First-principles data

With r²SCAN, we obtain for substitutional Re on the Ta site in amorphous TaC (mean over sites) (remark: not checked against measurements; a learned potential made the glass; the electronic state varies in some hops; sites were chosen for an easy hop of the host's atom) a vacancy exchange barrier with a neighboring Ta vacancy of 1.43 eV and an activation energy offset from tantalum self-diffusion by vacancy hopping (migration energy difference minus vacancy binding energy) of 0.27 eV.